Simulation summary

With RPBE, we obtain for interstitial B at the Si-terminated NiSi2(111)/N-terminated TiN(111) coincidence interface (1 solute per 0.88 nm², 7:12 surface unit cell match, twist angle 10.9°, TiN strain -2.8% and -2.8%) (remark: the same calculation in r2SCAN missed its lab check; an idealized interface, with no sites tried inside the TiN; the conductor would break within itself first; the fracture surfaces are metastable) a Rice-Wang change in work of separation per solute atom, solute on the TiN fracture surface (negative if embrittling) of -2.19 eV. With rev-vdW-DF2//r2SCAN+rVV10, we obtain for the etch reaction GaF3(s) + iPrOH(g) → GaF2(OiPr)(g) + HF(g) of bulk GaF3 (space group R-3c) (remark: only r2SCAN+rVV10 has a lab check's verdict) a ΔE_overall per atom removed of 2.32 eV. Calculations on an Co atom dissolved interstitially in amorphous HfAl2O5 (charge state -1, averaged over the lowest-energy site in each cell) with r²SCAN (remark: a learned potential made the glass) yield a QTAIM charge of Co of -0.07 e and a total magnetic moment of 2 μB. With RPBE ΔSCF on r2SCAN+rVV10 geometries, we obtain for a C atom (bonded to 2 F, and to 2 Al of the surface) of intact adsorbed CF2 on pristine aluminum (111) substrate (θ = 0.91 nm⁻²) (remark: its lab check passed, but had no case like this; at best metastable, as a reacted form is lower) a C 1s binding energy (referenced to the Fermi level, calibrated to one measured line) of 286.03 eV. Calculations on the F_{O}–Ti_{Zr} pair in monoclinic ZrO2 (charge 0, spin 1/2, on the O site with 3 Zr at a mean 2.09 Å, about C1 symmetry, nucleus: O with 2 Zr at 2.05 to 2.06 Å and 1 Ti at 2.08 Å, 2.08 Å from the atom with the most spin) with PBEsol on HSE06 geometries yield a ¹⁷O A_iso of 2.28 MHz, a uniaxial hyperfine constant b of the oxygen-17 nucleus (A∥ = a + 2b) of -0.71 MHz, an oxygen-17 quadrupole coupling constant (QCC) of 0.71 MHz and a net spin within the atom's Voronoi cell of -0.001 electrons. Calculations on the Ca_{Ga}–Hf_{Ga} pair in β-Ga2O3 (most favourable atomic arrangement for each defect charge) with HSE06 (remark: the supercell may bias an open shell's anisotropy; not checked against measurements) yield a lowest eigenvalue of the elastic dipole tensor in charge state +1, with the Fermi level at the VBM (positive for lattice expansion) of 19.9 eV, a middle principal elastic dipole moment at charge +1, Fermi level at VBM (sign convention: positive expands the crystal) of 25.0 eV and an elastic dipole tensor, max. principal value (q = +1, EF at VBM, > 0 for expansion) of 28.2 eV. Calculations on an In atom (bonded to 6 O; 2.62 Å from the defect) at an O vacancy holding two H (charge +2; as one H on metal and a hydroxyl; the missing O was bonded to 1 In and 3 Zn; nearest metals Zn at 1.7 Å, In at 1.9 Å, Zn at 2.2 Å, Zn at 2.7 Å and In at 3.3 Å) in amorphous In-Zn oxide (In:Zn = 1:2) with LAK on r2SCAN geometries (remark: such values missed their lab check, which had only other elements; a learned potential made the glass) yield a ¹¹⁵In nuclear quadrupole coupling constant (C_Q) of -114 MHz. Calculations on the TS of the protolysis SiHCl2NH2(g) + NH3(g) → SiHCl(NH2)2(g) + HCl(g) (singlet pathway) with ωB97X-D3(BJ) yield an imaginary frequency ν‡ (absolute value) of 180 cm^-1 and a q_Hirshfeld (first reactant fragment) of -0.26 e. With LC-ωPBE-D3(BJ)/SMD//B3LYP-D4, we obtain for the wet-etch reaction in which HF in water breaks the Si-Si bond of silicon modeled as a Si(SiH3)(OH)2-SiH3 cluster (1 more explicit water molecule(s), etchant 1 M, non-lowest associative channel) (remark: this method missed its lab check) a Gibbs free energy barrier at 25 °C (largest rise from the reactants or any preceding minimum) of 115.7 kJ/mol. Calculations on Ge on Si's site next to Hf on Si's site in beta-Si3N4 (space group P63/m) (charge -1, spin 1/2, about C1 symmetry, nucleus: Si with 4 N at 1.68 to 1.78 Å, 2.89 Å from the atom with the most spin, the lower in isotropic coupling's size of 2 such) with HSE06 (remark: this charge is never the stable one; the isotropic part lacks core polarization) yield a ²⁹Si A-tensor principal component of least magnitude of 7.76 MHz, a ²⁹Si A-tensor principal component of second-largest magnitude of 8.13 MHz and a silicon-29 hyperfine interaction along the principal axis of strongest coupling of -11.5 MHz. With r2SCAN + T-matrix and Boltzmann transport, we obtain for Sb_{Ga} in wurtzite GaN (space group P63mc) (1×10²⁰ defects per cm³ in the +1 charge state, 1 unpaired spin each, without phonon-carrier scattering, isotropic average) (remark: this method missed its lab check on dopants that give free carriers; the defect's scattering is probably a little low; leaves out scattering by the defect's spin or reorientation) a κL (300 K, defect IFC perturbation only) of 70.0 W/(m·K). Calculations on the reaction AlCl* → Al* + Cl* on Al-terminated Ni2Al3(10-11) with RPBE//rev-vdW-DF2 (remark: this method puts whole depositions too far uphill) yield a reaction energy relative to isolated adsorbed species, without coadsorbate interactions of -0.12 eV. With r2SCAN+rVV10, we obtain for the band of the bend of GeH bonded to three Si (2 modes per cell) at the reacting site before the step O-H* + HfCl4 → O-HfCl3* + HCl on Si0.5Ge0.5(100) with OH at each dimer's Si site and H at its Ge site, arranged on alternate sides of the dimer row (slab model with a cell area of 1.2 nm²) (remark: one random arrangement of the alloy) an intensity-weighted average harmonic wavenumber of 566 cm^-1 and a harmonic frequency of the deuterated isotopologue (D replacing H) of 405 cm^-1. Calculations on the band of the Mo-O stretch of O bonded to Mo and W (mixed with the W-O stretch of O bonded to Mo and W; one mode per cell) at the reacting site before the step MoO2Cl* → MoO2* + Cl* (earlier: MoO2Cl2 dissociates at its bond to Cl) on pristine W(110) slab (slab model with a cell area of 1.1 nm²) with PBEsol (remark: other bonds also changed, which the equation doesn't show) yield a mean internuclear distance r of the bonds taking part in the stretch of 1.866 Å. Calculations on gaseous WCl5(SMe) (name: pentachloro(methanethiolato)tungsten) with binary-encounter-Bethe (BEB) theory on G0W0 levels//ωB97X-D3(BJ) (remark: not checked against measurements) yield a maximum total electron-impact ionization cross section of 29.6 Å² and a peak position of the electron-impact ionization cross section of 67 eV. Calculations on an O atom (neighbours Zn at 1.95 Å (which has 4 O), Zn at 1.96 Å (4 O), Zn at 1.96 Å (4 O), In at 2.39 Å (6 O)) in amorphous InGaZnO_x (In/Ga/Zn molar ratio 2/1/3) (quenched sample no. 3, free of defects, convolved with a 1 eV broadening function, energies calibrated on the observed peak of ZnO) with r2SCAN with a full core hole (remark: such values missed their lab check; a learned potential made the glass) yield a X-ray absorption onset E_onset at the O K edge (0.25 Mb criterion) of 531.70 eV, a center of mass of the O K-edge XAS spectrum between 528 and 548 eV of 538.48 eV, an energy of the 1st of 4 peaks in the oxygen K-edge X-ray absorption spectrum of 533.5 eV, an energy position of oxygen K-edge XANES peak 2 of 4 of 534.9 eV, an energy position of peak 3 of 4 in the O K-edge absorption spectrum of 537.7 eV and an O K-edge NEXAFS peak position (4th of 4) of 545.9 eV. Calculations on the aqueous oxidation of the Si-H bond of SiH(SiH3)2-H (a cluster model of silicon) by H2O2 with HF (3 further explicit waters, etchant at 1 mol/L, its parts already together, one-step oxidation) with B3LYP-D4/C-PCM (remark: this method missed its lab check) yield a ΔG(lower → upper point) at T = 25 °C using the barrier-determining pair from ωB97M-V of 136.5 kJ/mol. With HSE06//r2SCAN+rVV10, we obtain for the removal of one surface atom as GeCl4(g) on Ge(111) bearing one Cl per top Ge atom, following adsorption of 1.6 Cl per nm² (in-plane supercell area: 1.25 nm2) (remark: not checked against measurements; a rebuilt layer, which a real surface needn't reach; an upper bound) a minimum removal energy over the sites sampled, any ligands coming from the surface of 0.80 eV. With r2SCAN+rVV10, we obtain for interstitial oxygen close to the interface of a-HfO2 on 1L WSe2 (on the a-HfO2 side, 6.8 Å from interface 2, bonds to Hf: 3 at charge 0, 3 at charge -2) (remark: one site in one model; shallow levels aren't counted; its depth differs with its charge) a lowest-energy charge state throughout the monolayer WSe2 gap of -2 e. Calculations on F on O's site next to a vacancy of O in HfSiO4 (space group I41/amd) (charge 0, spin 1/2, about Cs symmetry) with DD-PBE0 on HSE06 geometries (remark: this charge is never the stable one) yield an integrated spin density summed over all F sites of 0.07 electrons, an integrated spin density summed over all Hf sites of 0.26 electrons, an integrated spin density summed over all O sites of 0.24 electrons and an integrated spin density summed over all Si sites of 0.44 electrons. Calculations on an O atom (bonded to 2 Si at 1.61 to 1.62 Å with an angle of 124°; 3.4 Å from the defect's centre; 5.8 Å into the amorphous SiO2 from the interface) at an O vacancy (charge 0; 2.5 Å into the amorphous SiO2 from the interface) in a stack of SiO2/Si(111) with r2SCAN ΔSCF on HSE06 geometries (remark: atoms' shifts narrowly missed their lab check; one small model of the interface) yield an O 1s XPS peak shift toward higher binding energy from the average position inside the amorphous SiO2 before the defect is introduced of -0.21 eV. With r²SCAN, we obtain for Si-site In complexed with H in the vicinity of the Si(001)–Si3N4 interface (z = 3.9 Å into Si, with z = 0 at interface 1) (remark: one site in one model; not checked against measurements) a passivation energy relative to H2 molecules (negative if exothermic) with the Fermi level at Si midgap of -0.42 eV. Calculations on the etch step F2(g) → F (on a further Si and its neighbour Si) + F (on the site's own Si), with the surface's Si-Si parted (the first reaction of F2 near the Si-Si chain bond of (*Si)(*SiH)SiF2; once the site has reacted with 1 HF) on Si(110), with one H on each top Si atom (1.25 nm² cell) with r2SCAN+rVV10 yield a ΔZPE for reactant adsorption of 0.01 eV and a zero-point energy difference, product minus isolated reactants of 0.08 eV. With ωB97X-D3(BJ), we obtain for the transition state of the gas-phase abstraction ScCp2Cl + SiCl3 → ScCp2 + SiCl4 (on the doublet potential energy surface) a net spin population (α − β) on the first reactant moiety of 0.44. Calculations on an O atom (bonded to 1 In and 2 Ga; to 2 In and 2 Ga without the defect; 2.63 Å from the defect) at interstitial H (charge -1; as a hydroxyl; nearest metals In at 2.6 Å, In at 2.8 Å, In at 2.8 Å, In at 2.8 Å and Ga at 2.8 Å) in amorphous ternary oxide containing indium and gallium in a mole ratio of 2 to 1 with r²SCAN (remark: not checked against measurements; a learned potential made the glass; metals trap two of the electrons, and in HSE06 such forms are almost never as stable as charge +1; includes a lasting rearrangement of the glass; without the cell's charged background, about 0.2 eV higher per unit of positive charge; with the core hole its sign may differ) yield an initial-state chemical shift of the O 1s binding energy from its mean in the defect-free film of -0.51 eV and a ΔEB(O 1s, initial state) with respect to the same site in the defect-free cell of -0.32 eV. Calculations on an O vacancy with added N near the interface of amorphous HfO2 on amorphous InGaZn4O7 (0.2 Å into the amorphous HfO2 from interface 1) with HISS (remark: one site in one model; includes a wider rearrangement of the stack; the same calculation in HSE06 missed its lab check) yield a defect level (+4/+2) above EV of a-InGaZn4O7 of 2.49 eV and a defect level (+1/-1) above EV of a-InGaZn4O7 of 3.20 eV. Calculations on the Ga_{Al}–N_{O} pair in alpha-Al2O3 (most favourable atomic arrangement for each defect charge) with r²SCAN (remark: not checked against measurements) yield a (0/1-) acceptor level above the valence band of 2.00 eV, a ∂(ε(0/-1) − E_VBM)/∂P of 5 meV/GPa and a pressure derivative of the (0/-1) level depth below the conduction-band minimum of 44 meV/GPa. Calculations on an O atom (bonded to 2 Ga and 2 Zn; 3.02 Å from the defect) at an O vacancy (charge 0; the missing O was bonded to 2 Ga and 1 Zn; nearest metals Ga at 1.3 Å, Zn at 1.8 Å, Ga at 2.4 Å, Ga at 2.9 Å and Zn at 3.5 Å) in amorphous Ga-Zn oxide (Ga:Zn = 5:1) with HSE06 on r2SCAN geometries (remark: such values missed their lab check; a learned potential made the glass) yield a NQCC C_Q for ¹⁷O of 2.65 MHz. With ωB97M-V//ωB97X-D3(BJ), we obtain for the gas-phase dissociation CoH(cod) → CoH + cod (cod: 1,5-cyclooctadiene) (remark: not checked against measurements; a ground state's spin is unsure) an energy required to break the bond at T = 0 K of 1.48 eV. With DD-RSH-CAM, we obtain for Sr_{Al} in luzonite-type Ga0.75Al0.25As (alloy with ordered site occupancies) a minimum Sr–As interatomic distance in charge state +1 of 2.84 Å, an off-center displacement of Sr (charge state +1) of 0.82 Å, a minimum Sr–As interatomic distance in charge state 0 of 2.81 Å, an off-center displacement of Sr (charge state 0) of 0.68 Å, a minimum Sr–As interatomic distance in charge state -1 of 2.83 Å and an off-center displacement of Sr (charge state -1) of 0.13 Å. Calculations on an O dangling bond (backed by three Hf) with F in place of the O near the interface of amorphous HfO2 on monolayer WS2 (at a depth of 1.5 Å in amorphous HfO2 from interface 2) with r2SCAN+rVV10 (remark: one site in one model; shallow levels aren't counted) yield a lowest-energy charge state throughout the monolayer WS2 gap of 0.00 e. Calculations on an O atom (neighbours Zn at 1.93 Å (which has 5 O), Ga at 1.94 Å (3 O), Zn at 2.10 Å (4 O), Zn at 2.10 Å (4 O); 3.27 Å from the defect) at an O vacancy (charge 0; the missing O was bonded to 2 Ga and 2 Zn; nearest metals Zn at 1.5 Å, Ga at 1.5 Å, Zn at 2.3 Å, Ga at 2.3 Å and Ga at 3.5 Å) in amorphous InGaZnO_x (In/Ga/Zn molar ratio 1/3/2) with r2SCAN with half a core hole (remark: such values missed their lab check; a learned potential made the glass) yield an O K-edge NEXAFS onset shift referenced to the same atom without the defect of -0.48 eV and a centre-of-gravity shift of the O K-edge absorption spectrum with respect to the same atom in the defect-free cell of 0.00 eV.